formula	symmetry	case	functional	remark	result
amorphous HfO2 with 6.7 OH per nm²	-	reaction O-H* + HfCp2Cl2 → O-Hf(C5H5)2Cl* + HCl (HfCp2Cl2 = dichlorobis(cyclopentadienyl)hafnium) at a full inhibitor layer of butanethiol (bound by BuSH + OH* → C4H9S* + H2O; 3.3 per nm²), 1.19 nm² cell	rev-vdW-DF2//r²SCAN+rVV10	not checked against measurements; a surface atom is drawn up, over an unknown barrier; one patch of a glass that a learned potential made	reaction energy from the separated reactants to the separated products 1.26 eV
SrIn4	C2/m	r2SCAN structure, axes b < c < a	r²SCAN with spin–orbit coupling + Boltzmann transport with a constant relaxation time	the same calculation in r2SCAN missed its lab check on Hall coefficients for a constant mean free path; the mean Hall coefficient's sign depends on the scattering that is assumed; so anisotropic that a polycrystal's value can lie far from the mean	directional mean of the ordinary Hall coefficient for ωcτ ≪ 1 at 295 K (RH < 0 for electrons) 2.36 ×10⁻¹⁰ m³/C
non-crystalline TiO2 with 4.1 surface OH groups per square nanometer	-	bis(ethylcyclopentadienyl)ruthenium adsorbed on a full inhibitor layer of pyridine (bound by pyridine + H* → C5H6N*; 1.4 per nm²), less one molecule per cell,, 1.46 nm² cell	transition-state theory on HSE06-D3(BJ)//r²SCAN+rVV10	not checked against measurements; one patch of a glass that a learned potential made; with estimated vibrations	activation energy for molecular desorption from the Arrhenius equation at 250 °C 1.02 eV; log10 of the first-order rate constant for molecular desorption in s⁻¹ at 150 °C 6.1; log10 of the first-order rate constant for molecular desorption in s⁻¹ at 250 °C 8.4; log10 of the first-order rate constant for molecular desorption in s⁻¹ at 350 °C 10.0
solid Ru3(CO)10(NO)2	-	molecular crystal, space group P21/c, 4 formula units per primitive cell	rev-vdW-DF2	the crystal wasn't fully relaxed	shortest nonbonded O...O distance between molecules 2.90 Å; shortest intermolecular ruthenium–oxygen contact distance 3.63 Å